Simulation summary

gas-phase protolysis Ru(CH3)Cp(CO)2 + CH3OH → Ru(CH3O)(CH3)(CO)2 + CpH
functional: PW6B95-D3(BJ)//ωB97X-D3(BJ)
remark: the same calculation in ωB97M-V missed its lab check on activation energies; the saddle lies below the separated products
activation enthalpy at 298 K (from separated reactants, singlet path): 132.3 kJ/mol

surface step NH2* + O* → NH* + OH* on the (100) face of rhodium
functional: optB88-vdW//rev-vdW-DF2
remark: not checked against measurements
reaction energy (each species adsorbed separately): -0.16 eV

zinc-blende AlP, As_Al center, zero net charge
functional: r²SCAN + T-matrix
remark: not checked against measurements
lowest resonant phonon-scattering frequency (sharp or broad, from the scattering phase shifts): 2.6 THz

amorphous In-Ga oxide (In:Ga = 1:5), Ga atom (bonded to 4 O; 2.46 Å from the defect) at interstitial H (charge -1; as a hydroxyl; nearest metals Ga at 2.5 Å, Ga at 2.5 Å, Ga at 2.6 Å, Ga at 2.6 Å and Ga at 2.9 Å)
functional: r2SCAN meta-GGA
remark: such values missed their lab check; a learned potential made the glass; metals trap two of the electrons, and in HSE06 such forms are almost never as stable as charge +1; includes a lasting rearrangement of the glass
quadrupole coupling C_Q of ⁷¹Ga: 30.1 MHz
field-gradient asymmetry η: 0.37

hydroxylated wurtzite ZnO(0001), with 5.6 bridging OH per nm², surface Zn atom (bonded to 3 O, and to C of the adsorbate; 1.0 Å below the adsorbate-free surface's top heavy atom) beside reacted GaEt3 (split into C4H10Ga (on O) and C2H5 (on Zn)), coverage 0.92 per nm²
functional: r²SCAN ΔSCF on r²SCAN+rVV10 geometries
remark: its lab check passed, but had no case like this; the slab has an unscreened polarization field; the slab's own field lowers the top's lines by roughly 0.2 eV against the substrate's; its calibration, in a metal, may not carry over; other products may be lower
core-level Zn 2p3/2 binding energy (from the vacuum level of the adsorbate-free surface, calibrated to one measured line): 1023.94 eV

W(NtBu)2(NMe2)2 adsorbed on Si(100)-(2×1), with one F on each dimer atom, undissociated, 0.42 molecules/nm²
functional: RPBE-D3//r²SCAN+rVV10
remark: not checked against measurements; at best metastable, as a reacted form is lower in r2SCAN+rVV10
adsorption energy (negative if bound): -0.65 eV

amorphous Ta2O5 with 4.7 OH per nm², O atom (bonded to H and C, and to Ta of the surface) of intact adsorbed MeOH, coverage 0.79 per nm²
functional: r²SCAN ΔSCF on r²SCAN+rVV10 geometries
remark: its lab check passed, but had no case like this; one small patch, and a learned potential made the glass; the surface is metastable, as it has a lower form
core-level O 1s binding energy (from the vacuum level of the adsorbate-free surface, calibrated to one measured line): 538.80 eV
core-level O 1s binding-energy shift (relative to the substrate's own line): 3.57 eV
initial-state part of the O 1s shift (relative to the substrate's own line): 1.75 eV
final-state (screening) part of the O 1s shift (relative to the substrate's own line): 1.82 eV

Si2Cl6* → SiCl2SiCl3* + Cl* on Co/Si-terminated CoSi(100) with 1.9 EtCp/nm² preadsorbed, slab area 1.56 × 10⁻¹⁴ cm² per cell
functional: harmonic transition-state theory on RPBE//rev-vdW-DF2
remark: may be too fast, as any rise to the separated fragments isn't counted
log10 of the reaction probability per collision from the gas (300 °C, if the layer doesn't block it): -11.9

substrate-free TiO2 film (tetragonal rutile, P42/mnm) with (110) orientation and 6 layers of cations, (2×1) slab cell, clean, 1 Ca-for-Ti substitution and 1 V_O per 38 Å² surface unit cell, dopants in the surface cation plane
functional: r²SCAN+rVV10
remark: not checked against measurements
mean change on doping in the bond vectors of cation layer 1 (counted from the face near the dopants): 1.12 Å
mean change on doping in the bond vectors of cation layer 2 (counted from the face near the dopants): 0.17 Å
mean change on doping in the bond vectors of cation layer 3 (counted from the face near the dopants): 0.06 Å
mean change on doping in the bond vectors of cation layer 4 (counted from the face near the dopants): 0.03 Å
mean change on doping in the bond vectors of cation layer 5 (counted from the face near the dopants): 0.02 Å
mean change on doping in the bond vectors of cation layer 6 (counted from the face near the dopants): 0.01 Å

HfZrO4 [Pc], Y_Hf–H_i pair, polar orthorhombic phase, Hf and Zr in alternate (001) planes, charge +1, spin 1/2, about C1 symmetry, nucleus: Zr with 7 O at 2.06 to 2.24 Å, 2.16 Å from the atom with the most spin
functional: DD-PBE0 on HSE06 geometries
remark: the isotropic part is numerically unsure by about 3 MHz; the isotropic part lacks core polarization
isotropic ⁹¹Zr hyperfine coupling a: 11.2 MHz

amorphous Ga-Zn-O with Ga:Zn = 1:1, O atom (neighbours Ga at 1.93 Å (which has 4 O), Ga at 1.94 Å (4 O), Ga at 1.97 Å (4 O), Zn at 2.20 Å (4 O); 1.89 Å from the defect) at an O vacancy (charge +2; the missing O was bonded to 2 Ga and 1 Zn; nearest metals Ga at 1.7 Å, Ga at 2.0 Å, Zn at 2.3 Å, Ga at 2.6 Å and Ga at 2.7 Å)
functional: r2SCAN meta-GGA
remark: not checked against measurements; a learned potential made the glass; without the cell's charged background, about 0.2 eV higher per unit of positive charge; with the core hole its sign may differ
initial-state O 1s binding-energy shift (relative to its element's mean in the defect-free film): 1.17 eV
initial-state O 1s binding-energy shift (relative to the same atom without the defect): 1.10 eV

amorphous Ga2O3, Ga atom (bonded to 5 O; to 6 O without the defect; 3.62 Å from the defect) at an O vacancy (charge +2; the missing O was bonded to 3 Ga; nearest metals Ga at 1.7 Å, Ga at 2.0 Å, Ga at 2.8 Å, Ga at 3.3 Å and Ga at 3.3 Å)
functional: HSE06 on r²SCAN geometries
remark: such values missed their lab check; a learned potential made the glass; includes a lasting rearrangement of the glass
quadrupole coupling C_Q of ⁷¹Ga: -34.7 MHz